Simulation summary

HISS gives a Si antisite on the Hf site in zircon-type HfSiO<sub>4</sub> (net spin 1 μB at charge +1 and 0 μB at charge 0) (remark: the same atoms are lower as another defect; such values missed their lab check) a lattice relaxation energy in charge state +1, starting from the relaxed structure of charge state 0 of 1.21 eV, a S (q = +1, from the q = 0 geometry) of 31, a ħω_eff, charge state q = +1, along the +1/0 configuration coordinate of 33 meV, a lattice relaxation energy in charge state 0, starting from the relaxed structure of charge state +1 of 1.53 eV, a S (q = 0, from the q = +1 geometry) of 35 and a ħω_eff, charge state q = 0, along the +1/0 configuration coordinate of 38 meV.

DD-r²SCAN gives a Ga antisite on the Zn site complexed with In-site W in InGaZnO<sub>4</sub> (P2/m) (with its cations ordered, on the In site with 6 O neighbours at a mean 2.19 Å, net spin 1 μB at charge +3 and 2 μB at charge +2) (remark: the pair isn't bound at some charges; such values missed their lab check) a lattice relaxation energy in charge state +3, starting from the relaxed structure of charge state +2 of 1.05 eV, a S (q = +3, from the q = +2 geometry) of 22, a ħω_eff, charge state q = +3, along the +3/+2 configuration coordinate of 42 meV, a lattice relaxation energy in charge state +2, starting from the relaxed structure of charge state +3 of 1.04 eV, a S (q = +2, from the q = +3 geometry) of 23 and a ħω_eff, charge state q = +2, along the +3/+2 configuration coordinate of 41 meV.

HISS predicts that C-site N complexed with C-site O in 4H-SiC (P6<sub>3</sub>mc) (on the hexagonal site of C and the hexagonal site of C, net spin 1 μB at charge +2 and 0 μB at charge +1, in a metastable form at charge +1) (remark: the pair isn't bound at some charges; such values missed their lab check) has a lattice relaxation energy in charge state +2, starting from the relaxed structure of charge state +1 of 1.21 eV, a S (q = +2, from the q = +1 geometry) of 28, a ħω_eff, charge state q = +2, along the +2/+1 configuration coordinate of 41 meV, a lattice relaxation energy in charge state +1, starting from the relaxed structure of charge state +2 of 0.68 eV, a S (q = +1, from the q = +2 geometry) of 17 and a ħω_eff, charge state q = +1, along the +2/+1 configuration coordinate of 37 meV.

HISS predicts that interstitial O complexed with interstitial O in β-Si<sub>3</sub>N<sub>4</sub> (P6<sub>3</sub>/m) (net spin 1 μB at charge -1 and 0 μB at charge -2) (remark: such values missed their lab check) has a lattice relaxation energy in charge state -1, starting from the relaxed structure of charge state -2 of 1.70 eV, a S (q = -1, from the q = -2 geometry) of 40, a ħω_eff, charge state q = -1, along the -1/-2 configuration coordinate of 39 meV, a lattice relaxation energy in charge state -2, starting from the relaxed structure of charge state -1 of 1.61 eV, a S (q = -2, from the q = -1 geometry) of 35 and a ħω_eff, charge state q = -2, along the -1/-2 configuration coordinate of 43 meV.

DD-r²SCAN gives Ga-site Zn complexed with a Ga vacancy defect in cubic GaAs (net spin 0 μB at charge -2 and 1 μB at charge -3) (remark: the same atoms are lower as another defect; the spin is unsure; a lower electronic state was found; the pair isn't bound at some charges; such values missed their lab check) a lattice relaxation energy in charge state -2, starting from the relaxed structure of charge state -3 of 0.07 eV and a lattice relaxation energy in charge state -3, starting from the relaxed structure of charge state -2 of 0.92 eV.

HISS gives interstitial O in HfZrO<sub>4</sub> (Pc) (net spin 0 μB at charge 0 and 1 μB at charge -1) (remark: a lower electronic state was found; one charge is never the lowest (negative U); such values missed their lab check) a lattice relaxation energy in charge state 0, starting from the relaxed structure of charge state -1 of 3.43 eV, a S (q = 0, from the q = -1 geometry) of 54, a ħω_eff, charge state q = 0, along the 0/-1 configuration coordinate of 63 meV and a ħω_eff, charge state q = -1, along the 0/-1 configuration coordinate of 44 meV.

DFT (r2SCAN) gives a single vacancy complexed with interstitial H in C (Fd-3m) (net spin 1 μB at charge 0 and 2 μB at charge -1) (remark: may be a broken-symmetry spin state; such values missed their lab check) a lattice relaxation energy in charge state 0, starting from the relaxed structure of charge state -1 of 0.10 eV, a S (q = 0, from the q = -1 geometry) of 1.2, a ħω_eff, charge state q = 0, along the 0/-1 configuration coordinate of 88 meV, a lattice relaxation energy in charge state -1, starting from the relaxed structure of charge state 0 of 0.10 eV, a S (q = -1, from the q = 0 geometry) of 1.1 and a ħω_eff, charge state q = -1, along the 0/-1 configuration coordinate of 86 meV.

HISS gives Cd-site Ge in zinc-blende CdTe (F-43m) (net spin 0 μB at charge +2 and 1 μB at charge +1) (remark: such values missed their lab check) a lattice relaxation energy in charge state +2, starting from the relaxed structure of charge state +1 of 0.42 eV, a S (q = +2, from the q = +1 geometry) of 28, a ħω_eff, charge state q = +2, along the +2/+1 configuration coordinate of 14 meV, a lattice relaxation energy in charge state +1, starting from the relaxed structure of charge state +2 of 0.44 eV, a S (q = +1, from the q = +2 geometry) of 32 and a ħω_eff, charge state q = +1, along the +2/+1 configuration coordinate of 14 meV.

HISS predicts that Al-site Ca complexed with interstitial H in wurtzite AlN (net spin 0 μB at charge 0 and 1 μB at charge -1, in a metastable form at charge -1) (remark: one charge is never the lowest (negative U); such values missed their lab check) has a lattice relaxation energy in charge state 0, starting from the relaxed structure of charge state -1 of 3.87 eV.

HISS predicts that Hf-site Lu complexed with an O vacancy defect in monoclinic HfO<sub>2</sub> (on the O site with 3 Hf neighbours at a mean 2.08 Å, net spin 0 μB at charge -1 and 1 μB at charge -2) (remark: the pair isn't bound at some charges; such values missed their lab check) has a lattice relaxation energy in charge state -1, starting from the relaxed structure of charge state -2 of 0.89 eV, a S (q = -1, from the q = -2 geometry) of 21, a ħω_eff, charge state q = -1, along the -1/-2 configuration coordinate of 34 meV and a ħω_eff, charge state q = -2, along the -1/-2 configuration coordinate of 32 meV.

hybrid DFT (HSE06) gives B on Si's site next to interstitial Cr in diamond cubic Si (Fd-3m) (net spin 4 μB at charge +1 and 5 μB at charge 0) (remark: such values missed their lab check) a lattice relaxation energy in charge state +1, starting from the relaxed structure of charge state 0 of 0.03 eV, a S (q = +1, from the q = 0 geometry) of 1.3, a ħω_eff, charge state q = +1, along the +1/0 configuration coordinate of 24 meV, a lattice relaxation energy in charge state 0, starting from the relaxed structure of charge state +1 of 0.03 eV, a S (q = 0, from the q = +1 geometry) of 1.3 and a ħω_eff, charge state q = 0, along the +1/0 configuration coordinate of 24 meV.

HISS predicts that vanadium (V, which isn't a vacancy) on La's site in hexagonal La2O3 (P-3m1) (net spin 2 μB at charge 0 and 3 μB at charge -1) (remark: such values missed their lab check) has a lattice relaxation energy in charge state 0, starting from the relaxed structure of charge state -1 of 2.46 eV.

DD-r²SCAN predicts that interstitial C in m-ZrO<sub>2</sub> (net spin 0 μB at charge +2 and 1 μB at charge +1) (remark: one charge is never the lowest (negative U); such values missed their lab check) has a lattice relaxation energy in charge state +2, starting from the relaxed structure of charge state +1 of 1.68 eV, a S (q = +2, from the q = +1 geometry) of 33, a ħω_eff, charge state q = +2, along the +2/+1 configuration coordinate of 48 meV, a lattice relaxation energy in charge state +1, starting from the relaxed structure of charge state +2 of 1.31 eV, a S (q = +1, from the q = +2 geometry) of 25 and a ħω_eff, charge state q = +1, along the +2/+1 configuration coordinate of 48 meV.

DFT (r2SCAN) predicts that a S vacancy defect in zinc-blende ZnS (net spin 1 μB at charge +1 and 0 μB at charge 0) (remark: one charge is never the lowest (negative U); from an extrapolated curve; such values missed their lab check) has a lattice relaxation energy in charge state +1, starting from the relaxed structure of charge state 0 of 1.18 eV.

HISS gives Ru on Ti's site in tetragonal SrTiO3 (I4/mcm) (net spin 2 μB at charge +2 and 3 μB at charge +1) (remark: depends on the cell's size; may include a distortion of the host itself; such values missed their lab check) a lattice relaxation energy in charge state +2, starting from the relaxed structure of charge state +1 of 0.86 eV, a S (q = +2, from the q = +1 geometry) of 16, a ħω_eff, charge state q = +2, along the +2/+1 configuration coordinate of 45 meV, a lattice relaxation energy in charge state +1, starting from the relaxed structure of charge state +2 of 0.93 eV, a S (q = +1, from the q = +2 geometry) of 17 and a ħω_eff, charge state q = +1, along the +2/+1 configuration coordinate of 46 meV.

DFT (r2SCAN) predicts that O-site S complexed with Si-site Sn in low quartz (SiO<sub>2</sub>) (net spin 1 μB at charge +3 and 0 μB at charge +2, in a metastable form at charge +3) (remark: it has rearranged away from the named sites; one charge is never the lowest (negative U); an unsure charge correction; one charge would lose its carrier to a band; from an extrapolated curve; such values missed their lab check) has a lattice relaxation energy in charge state +3, starting from the relaxed structure of charge state +2 of 0.93 eV and a S (q = +3, from the q = +2 geometry) of 31.

HISS gives O-site C in zincite (ZnO) (net spin 1 μB at charge +3 and 0 μB at charge +2, in a metastable form at charge +3) (remark: one charge is never the lowest (negative U); such values missed their lab check) a lattice relaxation energy in charge state +3, starting from the relaxed structure of charge state +2 of 1.13 eV, a S (q = +3, from the q = +2 geometry) of 68, a ħω_eff, charge state q = +3, along the +3/+2 configuration coordinate of 14 meV, a lattice relaxation energy in charge state +2, starting from the relaxed structure of charge state +3 of 1.17 eV, a S (q = +2, from the q = +3 geometry) of 60 and a ħω_eff, charge state q = +2, along the +3/+2 configuration coordinate of 17 meV.

DD-r²SCAN predicts that O-site C in rutile SnO<sub>2</sub> (P4<sub>2</sub>/mnm) (net spin 1 μB at charge +3 and 0 μB at charge +2) (remark: it has rearranged away from the named sites; the same atoms are lower as another defect; from an extrapolated curve; such values missed their lab check) has a lattice relaxation energy in charge state +2, starting from the relaxed structure of charge state +3 of 1.96 eV.

HISS gives Cr on Ti's site in anatase TiO2 (I41/amd) (net spin 1 μB at charge +3 and 2 μB at charge +2) (remark: the same atoms are lower as another defect; the spin is unsure; such values missed their lab check) a lattice relaxation energy in charge state +3, starting from the relaxed structure of charge state +2 of 1.15 eV, a S (q = +3, from the q = +2 geometry) of 29, a ħω_eff, charge state q = +3, along the +3/+2 configuration coordinate of 35 meV, a lattice relaxation energy in charge state +2, starting from the relaxed structure of charge state +3 of 1.40 eV, a S (q = +2, from the q = +3 geometry) of 38 and a ħω_eff, charge state q = +2, along the +3/+2 configuration coordinate of 32 meV.

hybrid DFT (HSE06) predicts that Pd on Mg's site in MgO (Fm-3m) (net spin 1 μB at charge +1 and 2 μB at charge 0) (remark: such values missed their lab check) has a lattice relaxation energy in charge state +1, starting from the relaxed structure of charge state 0 of 1.40 eV, a S (q = +1, from the q = 0 geometry) of 19, a ħω_eff, charge state q = +1, along the +1/0 configuration coordinate of 67 meV, a lattice relaxation energy in charge state 0, starting from the relaxed structure of charge state +1 of 1.57 eV, a S (q = 0, from the q = +1 geometry) of 22 and a ħω_eff, charge state q = 0, along the +1/0 configuration coordinate of 67 meV.

r²SCAN with HSE06 band edges predicts that B-site Ta in zinc-blende BP (remark: a charge may not be stable; unreliable, as a larger cell changes the relaxation energy greatly) has a relaxation energy for electron capture in charge state +1 of 0.53 eV.

hybrid DFT (HSE06) predicts that Y-site Ti in cubic Y<sub>2</sub>O<sub>3</sub> (Ia-3) (on the Y site with 6 O neighbours at a mean 2.28 Å, net spin 1 μB at charge 0 and 2 μB at charge -1) (remark: such values missed their lab check) has a lattice relaxation energy in charge state 0, starting from the relaxed structure of charge state -1 of 1.27 eV, a S (q = 0, from the q = -1 geometry) of 21, a ħω_eff, charge state q = 0, along the 0/-1 configuration coordinate of 56 meV and a ħω_eff, charge state q = -1, along the 0/-1 configuration coordinate of 49 meV.

HISS gives Ga-site Hf in zinc-blende GaP (F-43m) (net spin 1 μB at charge 0 and 2 μB at charge -1) (remark: such values missed their lab check) a lattice relaxation energy in charge state 0, starting from the relaxed structure of charge state -1 of 0.07 eV, a S (q = 0, from the q = -1 geometry) of 2.8, a ħω_eff, charge state q = 0, along the 0/-1 configuration coordinate of 21 meV, a lattice relaxation energy in charge state -1, starting from the relaxed structure of charge state 0 of 0.07 eV, a S (q = -1, from the q = 0 geometry) of 2.8 and a ħω_eff, charge state q = -1, along the 0/-1 configuration coordinate of 21 meV.

HISS predicts that In-site Ga complexed with an In vacancy defect in bixbyite In<sub>2</sub>O<sub>3</sub> (on the In site with 6 O neighbours at a mean 2.19 Å and the In site with 6 O neighbours at a mean 2.19 Å, net spin 1 μB at charge 0 and 0 μB at charge -1) (remark: such values missed their lab check) has a lattice relaxation energy in charge state 0, starting from the relaxed structure of charge state -1 of 1.60 eV, a S (q = 0, from the q = -1 geometry) of 44, a ħω_eff, charge state q = 0, along the 0/-1 configuration coordinate of 33 meV, a lattice relaxation energy in charge state -1, starting from the relaxed structure of charge state 0 of 1.61 eV, a S (q = -1, from the q = 0 geometry) of 46 and a ħω_eff, charge state q = -1, along the 0/-1 configuration coordinate of 33 meV.